First-principles data

| crystal | space group | system | theory | remark | energy of substitution [eV] |
|---|---|---|---|---|---|
| Al3 Cu1 | P4/mmm, No. 123 | tin incorporated on the aluminum sublattice (next to 12 Al), 1 in 24 | DFT-LDA | doubtful: it includes the strain energy of another functional's geometry | 0.69 |
| Bi2Sb2SeTe5 | Cm | Sn substituting for Bi (site 1 of 2), 1 in 6 | DFT-LDA | doubtful: it includes the strain energy of another functional's geometry | 0.09 |
| CaZrO3 | P3m1 | Sc substituting for Zr, under +2% of biaxial strain in the (0001) plane (on the ordered crystal's own axes), 1 in 6 | GGA-PBE | doubtful: it includes the strain energy of another functional's geometry | 2.13 |
| In4AlP5 | Cm | Pb substituting for In (site 2 of 4), 1 in 12 | GGA-PBEsol | - | 1.57 |